r2SCAN predicts that H6IrK2Na (space group Fm-3m) has a volume of 12.9 Å³ per atom.

r2SCAN predicts that Ga3Ni4Sc2 (space group Cmce) has a volume of 14.2 Å³ per atom.

r2SCAN+U+rVV10 gives Br6TiTl3 (space group P21/c) a volume of 32.2 Å³ per atom.

r2SCAN+rVV10 gives Cl18Cs2EuTa6 (space group R-3) a volume of 24.7 Å³ per atom.